Simulation summary

Q: What does r2SCAN+rVV10 give for one Pt atom on free-standing monolayer 1T-PtSe2 with two Se vacancies, one in each face and as close as they can be (at the transition state for passing through) (remark: the spin state depends on the k-mesh)?
A: The Hirshfeld moment of Pt is 0.00 μB and the net spin moment is 0 μB.